Computed values

According to ωB97M-V//ωB97X-D3(BJ), the post-reaction complex of the abstraction Ga(C$_{2}$H$_{5}$)$_{3}$ + NH$_{2}$ → Ga(C$_{2}$H$_{4}$)(C$_{2}$H$_{5}$)$_{2}$ + NH$_{3}$ in the gas phase (doublet state) (remark: not checked against measurements) has a ΔH(298 K) relative to separated reactants of -126.7 kJ mol⁻¹.